Calculated properties

| Formula | Space group | System | Method | Remark | Result |
|---|---|---|---|---|---|
| bilayer of GaSe-type GaInS2 (S-In-Ga-S from the bottom) on PtSe2 in AbC AccA stacking | - | atomic planes listed from the bottom, A/B/C for anions, layers strained to share one in-plane unit cell | rev-vdW-DF2 | not checked against measurements; sensitive to the choice of valence shells | spacing of the atomic planes bounding the van der Waals gap 2.937 Å |
| amorphous In-Ga-O with In:Ga = 1:2 | - | H atom (of a hydroxyl; nearest O at 0.998 and 1.75 Å; its O has Ga at 1.97 Å (which has 4 O), Ga at 1.98 Å (5 O), In at 2.42 Å (6 O)) at interstitial H (charge -1; as a hydroxyl; nearest metals Ga at 2.3 Å, Ga at 2.5 Å, Ga at 2.5 Å, Ga at 2.6 Å and In at 3.0 Å) | HSE06 on r2SCAN geometries | such values missed their lab check, which had only other elements; a learned potential made the glass; metals trap two of the electrons, and in HSE06 such forms are almost never as stable as charge +1; includes a lasting rearrangement of the glass | NQCC C_Q for ²H 0.199 MHz; electric field gradient asymmetry parameter 0.08 |
| perovskite BaTiO3 with 2 Na for Ba and 2 Nb for Ti in 8 formula units | - | one quasi-random cell, stress-free, space group Cm, pseudocubic axes a ≤ b ≤ c | GGA-PBEsol | not checked against measurements; includes local shifts around the defects | average polar displacement of Ti along a 0.067 Å; mean polar off-centring of titanium along the b axis 0.067 Å; average polar displacement of Ti along c 0.159 Å |
| the gas-phase protolysis Ga(C2H5)3 + CH3C(O)OH → Ga(CH3C(O)O)(C2H5)2 + C2H6 | - | - | transition-state theory with Eckart tunneling on r2SCAN-D4//ωB97X-D3(BJ) | the same calculation in ωB97M-V missed its lab check on rates; overstated, as the saddle lies below the reactants | base-10 logarithm of the limiting high-pressure rate constant k∞ in cm³ molecule⁻¹ s⁻¹ at 100 °C -9.5; base-10 logarithm of the limiting high-pressure rate constant k∞ in cm³ molecule⁻¹ s⁻¹ at 200 °C -9.9; base-10 logarithm of the limiting high-pressure rate constant k∞ in cm³ molecule⁻¹ s⁻¹ at 300 °C -10.7; base-10 logarithm of the limiting high-pressure rate constant k∞ in cm³ molecule⁻¹ s⁻¹ at 400 °C -11.4 |
| O vacancy decorated with NH near the interface of amorphous HfO2 on amorphous InGaZn4O7 | - | 0.6 Å deep in a-InGaZn4O7, measured from interface 1 | HSE06 | one site in one model; the passivant doesn't stay bonded at the defect; its depth differs with its charge | total spin magnetic moment (q = +6) 0.00 Bohr magnetons |
| tungsten at the coincidence-lattice interface of iridium (111) with the tantalum-terminated (0001) face of WC-type TaN | - | Γ = 1/1.02 atoms/nm², 16:13 interface supercell, twisted by 13.9°, TaN lattice strained 2.7% and 2.7% | RPBE | the same calculation in r2SCAN missed its lab check; an idealized interface, with no sites tried inside the TaN; the conductor would break within itself first | Rice-Wang embrittlement energy per solute atom, signed negative for embrittlers and positive for cohesion enhancers, solute ending up on the Ir fracture surface -0.36 eV |
| Si2H6* → 2 SiH3* on Cl-precovered Ru(0001) (5.9 Cl/nm²) | - | 1.02 nm² of surface per periodic cell | rev-vdW-DF2 | this method missed its lab check on clean surfaces' barriers; an adsorbate has partly split; it may split as it lands; the barrier may be too low, as DFT didn't follow the whole path | activation energy from the adsorbed reactant 0.42 eV |
| surface step SiH4* + Br* → SiH3* + HBr* on the Si-terminated (112) surface of tetragonal MoSi2 with 6.5 pre-adsorbed Br per nm² | - | 1.24 nm² of surface per periodic cell | harmonic transition-state theory on rev-vdW-DF2 | this method missed its lab check on clean surfaces' barriers; the surface itself rearranges; the layer rearranges into a higher form than its reference, and a lower one may exist; the layer has a lower arrangement that the search missed | log10 of the reverse reaction rate per site in s⁻¹ at unit coverages and 300 °C 2.4 |
| pristine monoclinic ZrO2(-111) | - | intact adsorbed AlMe2(OiPr), adsorbed at an areal density of 0.75/nm² | r2SCAN on r2SCAN+rVV10 geometries | - | ΔE_vac relative to the adsorbate-free surface -0.37 eV |
| 4H-SiC | - | aluminum dopant on a carbon site, 4H, Al_C(h), off-center and interstitial-plus-vacancy-like, charge +4, 1 unpaired electron, free-carrier scattering not included, direction-averaged value | PBEsol (partly with r2SCAN force constants) + T-matrix and Boltzmann transport | the same calculation in r2SCAN missed its lab check on dopants that give free carriers; the defect's scattering is probably a little low; leaves out scattering by the defect's spin or reorientation; rough, as it's largely extrapolated to long waves; rough, as its electronic state depends on the k-points; sensitive to a small gap between the defect's levels | phonon thermal conductivity at 300 K and a defect density of 1 × 10²¹ cm⁻³ 39.1 W m⁻¹ K⁻¹ |
| perovskite CaTiO3 with 1 In for Ti and 1 Nb for Ti in 8 formula units | - | lowest arrangement found, stress-free, space group P1, pseudocubic axes a ≤ b ≤ c | GGA-PBEsol | not checked against measurements; includes local shifts around the defects | average polar displacement of Ti along a 0.023 Å; mean polar off-centring of titanium along the b axis 0.052 Å; average polar displacement of Ti along c 0.075 Å |
| dielectric stack of HfO2 on nitrided SiO2 on the (001) surface of silicon | - | Hf atom (bonded to 7 O at 2.01 to 2.71 Å and 1 N at 2.25 Å; at the SiO2/HfO2 interface nearest the channel's upper face) in a stack | HSE06 ΔSCF | atoms' shifts narrowly missed their lab check; one small model of the interface; a final state kept from drawing electrons into an empty level; the frozen core made Hf's shifts 21% too large in test molecules | Hf 4f XPS peak shift towards higher binding energy from the average position inside the amorphous HfO2 0.53 eV |
| H-saturated Si(111) (one H per top Si) after 7.8 nm⁻² of exchange, F replacing H | - | one impact of a neutral 50 eV Ar atom, impinging normally, impact parameters 1.72 Å (F, 1.6 Å above the top) and 1.72 Å (Si, at the top), slab 0 K | r²SCAN | not checked against measurements; the slab is thin for this impact; one trajectory, not a mean | ΔE_final of the relaxed Ar-holding slab and everything that left it, at rest, relative to the untouched slab plus free Ar 17.33 eV |
| wurtzite AlN | P6_3mc | nitrogen-site vacancy complexed with a hafnium dopant on an aluminum site, charge 0, spin 1, about Cs symmetry, nucleus: Al with 4 N at 1.87 to 1.90 Å, 5.31 Å from the atom with the most spin, mean of 2 alike | HSE06 | the isotropic part lacks core polarization | smallest-magnitude principal component of A(²⁷Al) 9.68 MHz; intermediate-magnitude principal value of the ²⁷Al hyperfine tensor 9.78 MHz; ²⁷Al principal hyperfine constant Aii (largest in magnitude) 12.4 MHz |
| substitutional Y on the Cu site in amorphous Cu50Ta50 | - | averaged over sites | RPBE on r2SCAN geometries | not checked against measurements; a learned potential made the glass; some hops differ from the host atom's; only 2 sites gave a value; sites were chosen for an easy hop of the host's atom | solute–vacancy binding energy for an adjacent Cu vacancy (positive = attraction) 0.88 eV |
| polar Pca2_1 Hf0.5Zr0.5O2(001) slab between the O faces of two IrO2(100) electrodes shorted together | - | 8 cation planes thick, ordered alloy, rutile IrO2 strained to fit the film, abrupt single-domain model, polarization counted from cubic fluorite, with 1/2 O added and 1/2 H added for each outermost cation at its top interface, polarized away from the top interface | r2SCAN+rVV10 | not checked against measurements | normalized out-of-plane polarization P/P_bulk in the middle of the film 58 % |
| gaseous Pd(OAc) | - | name: (acetato)palladium | G0W0@ωB97X-D3(BJ)//ωB97X-D3(BJ) | not checked against measurements | binding energy of occupied level 1 counted down from the HOMO, degenerate levels counted once 9.2 eV; binding energy of occupied level 2 counted down from the HOMO, degenerate levels counted once 9.2 eV; binding energy of occupied level 3 counted down from the HOMO, degenerate levels counted once 9.6 eV; binding energy of occupied level 4 counted down from the HOMO, degenerate levels counted once 9.8 eV; binding energy of occupied level 5 counted down from the HOMO, degenerate levels counted once 10.0 eV; binding energy of occupied level 6 counted down from the HOMO, degenerate levels counted once 10.2 eV |
| gaseous Fe(CO)3(NH3) | - | name: amminetricarbonyliron | binary-encounter-Bethe (BEB) theory on G0W0 levels//ωB97X-D3(BJ) | not checked against measurements | peak value of the total electron ionisation cross-section Q_ion 17.5 Å²; electron energy at which the ionization cross section peaks 93 eV |
| ZrSiO4 | I4_1/amd | molybdenum dopant on a silicon site | r2SCAN with HSE06 band edges | less sure for a partly filled d or f shell; the carriers may be the host's own; a charge may not be stable; the host's gap may be too narrow | (3-/-) defect level above the top of the valence band 5.96 eV; (3-/-) defect level below the bottom of the conduction band 0.49 eV |
| gaseous Sc(OEt)3 | - | name: triethoxoscandium | ωB97X-D3(BJ) | - | center-to-ligand Sc-O separation 1.879 Å; smallest O–Sc–O valence angle 118 degrees; widest angle at scandium between two Sc–O bonds 121 degrees |
| amorphous In-Ga-O with In:Ga = 1:5 | - | O atom (of a hydroxyl; neighbours Ga at 1.83 Å (which has 4 O), Ga at 2.07 Å (5 O); H at 0.983 Å; 0.98 Å from the defect) at interstitial H (charge +1; as a hydroxyl; nearest metals Ga at 2.3 Å, Ga at 2.6 Å, Ga at 2.6 Å, Ga at 2.7 Å and Ga at 2.9 Å) | LAK with a full core hole on r2SCAN geometries | such values missed their lab check; a learned potential made the glass | O K-edge onset energy relative to that of the same atom in the defect-free cell 2.06 eV; O K-edge absorption centroid shift relative to the same atom without the defect 0.76 eV |
| the reaction H2* → 2 H* on Mo(110) precovered with 2.3 acac per nm² | - | 1.75 nm² cell, acac: acetylacetonate | rev-vdW-DF2 | the layer has a lower arrangement that the search missed | H···H distance in the TS, breaking bond 1.13 Å; ν_imag of the transition state (magnitude, slab frozen) 924 1/cm; q_Bader(ads) at the TS -0.36 e; ZPE correction to the forward barrier -0.08 eV |
| amorphous In-Ga-Zn oxide (In:Ga:Zn = 10:1:1) | - | In atom (bonded to 5 O at 2.05 to 2.27 Å), defect-free, quenched sample 5 | r²SCAN | such values missed their lab check, which had only other elements; a learned potential made the glass | C_Q (e²qQ/h) of ¹¹⁵In -169 MHz; electric field gradient asymmetry parameter 0.22 |
| Ti-doped 180° (010) domain wall (Ti on the Zr site) in the polar orthorhombic Pca2_1 phase of ZrO2 | - | tetragonal mode in phase across the wall, in-register polar layers, 0 charge state, defect position (0, 0, 0) in nonpolar parent cell units, one defect every 54 Å² of wall, non-crossing wall motion (O within its cation tetrahedron) | LDA on r2SCAN+rVV10 geometries | not checked against measurements; may be far too low, as this method favours a form midway through the step | Eb (wall step through the defect, easier direction) 0.092 eV; barrier to the wall stepping through the defect in the less favourable direction 0.144 eV; Eb of the pristine domain wall (same wall area) 0.174 eV |